gaseous BMe(OH2), name: aqua(methyl)boron
functional: ωB97M-V//ωB97X-D3(BJ)
B 2s weight in the hole orbital created by vertical ionization: 40 %
B 2p weight in the hole orbital created by vertical ionization: 36 %
C 2p weight in the hole orbital created by vertical ionization: 7 %
O 2p weight in the hole orbital created by vertical ionization: 6 %
H 1s weight in the hole orbital created by vertical ionization: 4 %
hole-orbital weight outside the occupied free-atom shells (vertical ionization): 5 %

gaseous BI, name: boron monoiodide
functional: ωB97M-V//ωB97X-D3(BJ)
B 2s weight in the hole orbital created by vertical ionization: 45 %
B 2p weight in the hole orbital created by vertical ionization: 26 %
I 5p weight in the hole orbital created by vertical ionization: 24 %
hole-orbital weight outside the occupied free-atom shells (vertical ionization): 5 %
RMS radius of the vertically ionized orbital: 1.7 Å

gaseous BF(NH3), name: amminefluoroboron
functional: ωB97M-V//ωB97X-D3(BJ)
B 2s weight in the hole orbital created by vertical ionization: 50 %
N 2p weight in the hole orbital created by vertical ionization: 26 %
B 2p weight in the hole orbital created by vertical ionization: 14 %
RMS radius of the vertically ionized orbital: 1.8 Å